Calculated properties

Compound & System & Functional & Remark & Binding energy (positive if bound) relative to 2 separate atoms of interstitial H 4.3 Å into the β-Ga2O3 (Fermi level at the VBM of β-Ga2O3) [eV] & Binding energy (positive if bound) relative to 2 separate atoms of interstitial H 4.3 Å into the β-Ga2O3 (Fermi level at mid-gap of β-Ga2O3) [eV] \\
\hline
O vacancy with added 2 H near the interface of amorphous Al2O3 on β-Ga2O3(-201) & 1.1 Å into the β-Ga2O3 from interface 1 & HSE & one site in one model; the passivant doesn't stay bonded at the defect; includes a wider rearrangement of the stack; not checked against measurements & 0.37 & 0.37 \\